| Formula | Symmetry | System | Method | Remark | Result |
|---|---|---|---|---|---|
| YRh2Si | P63/mmc | r²SCAN geometry | r2SCAN + Boltzmann transport with a constant mean free path | this method missed its lab check; the bands' parts of the mean Hall coefficient nearly cancel, so unequal scattering could change even its sign; so anisotropic that a polycrystal's value can lie far from the mean | apparent charge-carrier density from the modulus of the mean Hall constant at 295 K 7.33 ×10²² cm⁻³; μH(295 K) per nm of mean free path 0.339 cm²/Vs |
| bimolecular gas-phase abstraction step H + SiHCl3 → SiCl3 + H2 | - | - | transition-state theory with Eckart tunneling on CCSD(T)//ωB97X-D3(BJ) | this method's rates of abstraction were about tenfold off measurements | log₁₀ of the second-order rate constant (cm³ molecule⁻¹ s⁻¹) in the infinite-pressure limit at 100 °C -12.9; log₁₀ of the second-order rate constant (cm³ molecule⁻¹ s⁻¹) in the infinite-pressure limit at 200 °C -12.4; log₁₀ of the second-order rate constant (cm³ molecule⁻¹ s⁻¹) in the infinite-pressure limit at 300 °C -12.0; log₁₀ of the second-order rate constant (cm³ molecule⁻¹ s⁻¹) in the infinite-pressure limit at 400 °C -11.7 |